Simulation summary

HSE06 predicts that ordered Al<sub>1.5</sub>Ga<sub>0.5</sub>O<sub>3</sub> in Pc, #7 has an energy relative to the composition-weighted average of Ga<sub>2</sub>O<sub>3</sub> and Al<sub>2</sub>O<sub>3</sub> in their Pbcn forms of 3.232 meV atom⁻¹.